Simulation summary

[the study of adsorption in the RPA (on RPBE's orbitals and structures)] PtCd (101) (P4/mmm), sites: 2: energy of CO on one atom less that at its best other site, in the RPA = -0.27 eV
[the study of adsorption in the RPA (on RPBE's orbitals and structures)] CaIr2Si2 (001) (I4/mmm), sites: 2: energy of CO on one atom less that at its best other site, in the RPA = 0.09 eV
[the study of adsorption in the RPA (on RPBE's orbitals and structures)] TiTaAl2 (100) (P4/mmm), sites: 2: energy of CO on one atom less that at its best other site, in the RPA = 0.15 eV
[the study of adsorption in the RPA (on RPBE's orbitals and structures)] Pt2GaGe2 (0001) (P6_3/mmc), sites: 2: energy of CO on one atom less that at its best other site, in the RPA = 0.35 eV